Calculated properties

According to PET-MAD-S 1.6 (machine-learned potential), MoAl5 in P6322 has a total-energy difference E − E_P321 of -0.46 meV/atom.